Calculated properties

* Hf2Nb2CN2(100) surface (Imm2, No. 44), 4.4 Å film: DFT-PBEsol average DOS within approximately ±0.2 eV of the Fermi level 0.536 states/eV per atom
* Ni2CuAl4 (R3m, No. 160), neutral Va_Al (site 1 of 4), 28-atom cell, from the pure elements: DFT-PBEsol formation energy E_f 1.72 eV
* Ba2LaO3 (Immm), (010) surface, 10.6 Å film: DFT-PBEsol average DOS within approximately ±0.2 eV of the Fermi level 0.393 states/eV per atom
* Fe2ZnAl (P4/mmm, No. 123): DFT (r2SCAN) lattice parameter a 3.634 Å, c 3.840 Å